Calculated properties

rock salt ZrN (space group No. 225) by r²SCANh → second-order elastic constant C$_{33}$ 571 GPa, second-order elastic constant C$_{44}$ 130 GPa, second-order elastic constant C$_{66}$ 130 GPa [expt.: C44 = 138 GPa (rock salt)]
szomolnokite (FeSO$_4$·H$_2$O) (space group No. 15) by vdW-DF2 → computed E$_{gap}$ 0.7 eV